Compound & Space group & Case & Method & Largest displacement of a host atom [Å] \\
\hline
rock-salt rubidium hydride & Fm3̄m, No. 225 & neutral Cu in an interstitial position, cell size N_atoms = 32 & r2SCAN meta-GGA & 0.898 \\